First-principles data

When trigonal SrLaZn2Sb2 (P-3m1) is calculated with PBEsol, the density of states within about 0.2 eV of the Fermi energy is 0.533 states/eV per atom, the polycrystalline shear modulus in the Voigt-Reuss-Hill approximation is 35.88 GPa, the Hill-averaged Young's modulus is 87.69 GPa, the C11 is 116.2 GPa, the C12 is 28.34 GPa and the C13 is 32.80 GPa. When TiNiPtAl (F-43m) (at 8 GPa) is calculated with r2SCAN, the density of states within about 0.2 eV of the Fermi energy is 0.766 states/eV per atom and the ⟨vF⟩ is 3.191 10⁵ m/s. We ran SOGGA on SrLaAu2P2 (P-3m1) and found that its density of states within about 0.2 eV of the Fermi energy is 0.367 states/eV per atom. When orthorhombic Hf5Al (Cmmm) is calculated with SCAN, the density of states within about 0.2 eV of the Fermi energy is 1.013 states/eV per atom.